DFT results

With DFT-r2SCAN, we obtain for interstitial Ta in alpha-Al2O3 in R-3c (net spin 2 μB at charge -1 and 1 μB at charge -2, in a metastable form at charge -1) (remark: one charge is never the lowest (negative U)) a mass-weighted displacement ΔQ between charge states -1 and -2 of 1.89 amu^½ Å and a peak atomic displacement for the -1/-2 charge-state pair of 0.15 angstrom. Calculations on an oxygen vacancy defect complexed with tungsten replacing hafnium (v_O–W_Hf) in m-hafnium dioxide (on the O site with 3 Hf neighbours at a mean 2.08 Å, net spin 3 μB at charge -1 and 2 μB at charge -2) with DD-r2SCAN (remark: the spin is unsure) yield a mass-weighted displacement ΔQ between charge states -1 and -2 of 2.99 amu^½ Å and a peak atomic displacement for the -1/-2 charge-state pair of 0.17 angstrom. Calculations on chlorine in an interstitial position complexed with substitutional tin (Cl_i–Sn_Si) in Si (elemental silicon) (net spin 0 μB at charge +1 and 1 μB at charge 0) with DFT-HSE06 (remark: the pair isn't bound at some charges; depends on the cell's size) yield a mass-weighted displacement ΔQ between charge states +1 and 0 of 1.22 amu^½ Å and a peak atomic displacement for the +1/0 charge-state pair of 0.15 angstrom. Calculations on Cu on Ti's site in anatase TiO2 in I41/amd (net spin 4 μB at charge +1 and 3 μB at charge 0) with DFT-r2SCAN (remark: the same atoms are lower as another defect) yield a mass-weighted displacement ΔQ between charge states +1 and 0 of 2.16 amu^½ Å and a peak atomic displacement for the +1/0 charge-state pair of 0.16 angstrom. Calculations on C on O's site in hexagonal La2O3 in P-3m1 (net spin 2 μB at charge +2 and 1 μB at charge +1) with DFT-r2SCAN (remark: one charge is never the lowest (negative U)) yield a mass-weighted displacement ΔQ between charge states +2 and +1 of 3.07 amu^½ Å and a peak atomic displacement for the +2/+1 charge-state pair of 0.29 angstrom. Calculations on near-interface O vacancy in SiO2/GaN(1-100) (5.4 Å into the amorphous SiO2 from interface 1, at a site bonded to 2 Si) with DFT-HSE06 (remark: one site in one model; this method missed its lab check; includes rebonding) yield a mass-weighted displacement ΔQ between charge states +2 and 0 of 9.6 amu^½ Å. Calculations on a gallium vacancy defect complexed with indium replacing gallium (v_Ga–In_Ga) in GaN (gallium mononitride) (net spin 2 μB at charge +1 and 3 μB at charge 0) with HISS (remark: the same atoms are lower as another defect; may be a broken-symmetry spin state; the spin is unsure) yield a mass-weighted displacement ΔQ between charge states +1 and 0 of 2.19 amu^½ Å and a peak atomic displacement for the +1/0 charge-state pair of 0.22 angstrom. With HISS, we obtain for rhodium replacing indium (Rh_In) in InP (indium monophosphide) (net spin 0 μB at charge +2 and 1 μB at charge +1) a mass-weighted displacement ΔQ between charge states +2 and +1 of 2.55 amu^½ Å and a peak atomic displacement for the +2/+1 charge-state pair of 0.15 angstrom.